DFT results

RPBE//rev-vdW-DF2 gives Al(N(CH₃)₂)F* decomposition to Al(N(CH₃)₂)* + F* on the aluminum-terminated (110) surface of Al₃Ti (remark: this method puts whole depositions too far uphill) a reaction energy (each species adsorbed separately) of 0.98 eV.
rev-vdW-DF2 gives the elementary step *AlCl + *H → *Al + *HCl over Co(0001) (remark: this method puts whole depositions too far uphill) a reaction energy (each species adsorbed separately) of 2.26 eV.
rev-vdW-DF2 predicts that breakdown of RhCl(CO) already adsorbed on rhodium (211) into RhCl* and CO* (remark: this method puts whole depositions too far uphill) has a reaction energy (each species adsorbed separately) of -0.15 eV.
r²SCAN on r²SCAN+rVV10 geometries predicts that the reaction Si-CH3 + H2 → Si-H + CH4 of one molecule with one Si-CH3 bond in methyl-terminated OSG (SiCOH) with Me/Si = 1.0 (Si₂₂C₂₂O₃₃H₆₆ cell) (lowest value found among bonds of this type) (remark: the same calculation in r2SCAN+rVV10 missed its lab check on reaction energies; the glass is a bond-switching model) has a reaction energy (from the free gas and the empty glass, with the by-product removed to the gas, negative if favourable) of -0.30 eV.
rev-vdW-DF2//r²SCAN+rVV10 gives the reaction RuO4 → RuO3* + O* at a full inhibitor layer of butanethiol (bound by BuSH → C4H9S* + ½ H2; 6.1 per nm²) on clean copper (111) surface (surface cell area 1.48 nm²) (remark: not checked against measurements; includes a rearrangement of the surface; the inhibitors move aside, over an unknown barrier) a reaction energy (from the separated reactants to the adsorbed products) of -1.14 eV.
rev-vdW-DF2 predicts that the CH₃OH* + I* → CH₃O* + HI* step on the (110) surface of Mo (remark: not checked against measurements) has a reaction energy (each species adsorbed separately) of 0.87 eV.
optB88-vdW//r²SCAN+rVV10 gives the reaction HfCpCl3 → Hf(C5H5)Cl2* + Cl* (with one of the surface's OH pulled off it and onto the Hf, so that the unit has no bond to the surface; HfCpCl3 = trichloro(cyclopentadienyl)hafnium) on Cu2O(100) with 5.6 bridging OH per nm² (a model of copper's native oxide) (1.43 nm² cell) (remark: not checked against measurements; a product has no bond to the surface, and might desorb) a reaction energy (from the separated reactants to the adsorbed products) of -1.35 eV.
optB88-vdW//rev-vdW-DF2 predicts that the reaction Ru(Cp)* + O* → Ru(cyclo[CCHCHCHCH])* + OH* on Ru(0001) (remark: this method puts whole depositions too far uphill) has a reaction energy (each species adsorbed separately) of 0.71 eV.
r²SCAN+rVV10//rev-vdW-DF2 gives the reaction N2* → 2 N* on N/Ti-terminated TiN(100) (remark: not checked against measurements) a reaction energy (each species adsorbed separately) of 2.42 eV.
rev-vdW-DF2//r²SCAN+rVV10 predicts that the reaction AsH2* + H* → AsH* + H2(g) (elimination from an adsorbed fragment; the group's H leaves with the other site's H) at two neighbouring rebonded atoms at a step's foot (Si-AsH2 and Si-H) on Si(001)-(2×1):H surface with SB steps of the rebonded type, bare only at the reaction site (4.73 nm² supercell) (remark: not checked against measurements; the path's product lies well above the lowest) has a reaction energy (to the adsorbed products, before desorption) of 1.96 eV.
rev-vdW-DF2 predicts that the (CH₃)₂NNH₂* + O* → CH₃N(CH₂)NH₂* + OH* step on the (110) surface of W (remark: not checked against measurements) has a reaction energy (each species adsorbed separately) of 0.41 eV.
r²SCAN+rVV10//rev-vdW-DF2 gives the elementary step Si₃H₈(ads) + F(ads) → SiH₃SiH₂SiH₂(ads) + HF(ads) on the Si-terminated (110) surface of Mo₃Si (remark: not checked against measurements; an adsorbate has partly split) a reaction energy (each species adsorbed separately) of 0.94 eV.
RPBE//rev-vdW-DF2 predicts that I loss from SiIOCH(CH₂N(CH₃)₂)(CH₃)* to give SiOCH(CH₂N(CH₃)₂)(CH₃)* + I* on the Ni/Si-terminated (111) facet of NiSi (remark: not checked against measurements) has a reaction energy (each species adsorbed separately) of -1.15 eV.
optB88-vdW//rev-vdW-DF2 gives the reaction AlH(CH2CHCH2)* → Al(CH2CHCH2)* + H* on Al/Rh-terminated RhAl(110) (remark: this method puts whole depositions too far uphill) a reaction energy (each species adsorbed separately) of -0.06 eV.
r²SCAN+rVV10//rev-vdW-DF2 predicts that the reaction CH3CH2C* → CH3CHC* + H* on Si-terminated hexagonal MoSi2(10-11) (remark: not checked against measurements) has a reaction energy (each species adsorbed separately) of -0.18 eV.
r²SCAN+rVV10 predicts that the reaction O-GaMe2* + H → O-GaMe(CH2)* + H2 (hydrogen abstraction by a radical; following O-H* + GaMe3 → O-GaMe2* + CH4; the grafted Ga is bonded to one O and one OH of the surface) on low-cristobalite SiO₂(101) carrying 4.9 single (Q³) SiOH groups per 100 Å² (cell area 1.63 nm²) (remark: not checked against measurements) has a reaction energy (from the separated reactants to the separated products) of -0.15 eV, a reaction energy (from the separated reactants to the adsorbed products, before desorption) of -0.23 eV and a desorption energy of the gaseous product of 0.07 eV.
rev-vdW-DF2 predicts that breakdown of IrH(PF₃)₄ already adsorbed on iridium (111) into IrH(PF₃)₃* and PF₃* (remark: this method puts whole depositions too far uphill) has a reaction energy (each species adsorbed separately) of -3.33 eV.
rev-vdW-DF2 predicts that the reaction W(CO)4* → W(CO)3* + CO* on Si-terminated tetragonal WSi2(112) (remark: this method puts whole depositions too far uphill) has a reaction energy (each species adsorbed separately) of -0.21 eV.
r²SCAN+rVV10//rev-vdW-DF2 gives scission of surface-bound Al(CH₂CHCH₂)I₂ into surface-bound AlI₂ and CH₂CHCH₂ on the Al/Co termination of CoAl(110) (remark: this method puts whole depositions too far uphill; an adsorbate has partly split; close to its periodic image, so may depend on the cell's size; a bond is so stretched that an adsorbate may be little more than its pieces; the slab's lower magnetic state isn't used) a reaction energy (each species adsorbed separately) of -0.44 eV.
rev-vdW-DF2//r²SCAN+rVV10 gives the etch step (*N)2(*NH)Si(NH2) + HF(g) → (*N)2SiF(NH2)···*NH2 (HF adding across the Si-N back bond (to *NH), with a neighbouring group of the surface as the proton's relay) on amorphous Si3N4 with 4.3 NH2 and 4.3 NH per nm² (at the Si that starts bonded to N at 1.71, N at 1.71, N at 1.81 and N at 1.85 Å, 1.16 nm² cell) (remark: not checked against measurements; its edge-sharing tetrahedra may be unusually reactive; one patch of a glass that a learned potential made; one site of one small amorphous model; other bonds change too; the surface is metastable, as it has a lower form) a reaction energy (from the separated reactants to the product) of -2.71 eV.
rev-vdW-DF2 predicts that IrH* + H* → Ir* + H₂* on the Si-terminated IrSi(011) surface (lattice parameters b < a < c) (remark: this method puts whole depositions too far uphill) has a reaction energy (each species adsorbed separately) of 0.90 eV.
r²SCAN+rVV10 predicts that the reaction Ga-O + HF → Ga-F + H-O of one molecule with one Ga-O bond in amorphous-phase InGaZnO₄ (at one 1.91 Å bond of the attacked GaO5 unit, selected for low transition-state energy, the leaving O bound to 2 Ga and 1 In at 104° and 105° from the bond) (remark: this method missed its lab check on reaction energies; a learned potential made the glass; other bonds change too; the search is unsure in glasses with a metal; the molecule falls apart with no barrier) has a reaction energy (from the free gas and the empty glass, negative if favourable) of -1.22 eV.
RPBE//rev-vdW-DF2 predicts that the reaction Al(Me-amd)Cl* → Al(Me-amd)* + Cl* on Al/Ir-terminated IrAl(110) (Me-amd: N,N'-dimethylacetamidinate) (remark: this method puts whole depositions too far uphill) has a reaction energy (each species adsorbed separately) of -0.29 eV.
optB88-vdW//rev-vdW-DF2 gives the reaction SiBr* → Br* + Si* on Si-terminated HfSi(210) (axes b < c < a) (remark: not checked against measurements) a reaction energy (each species adsorbed separately) of -0.40 eV.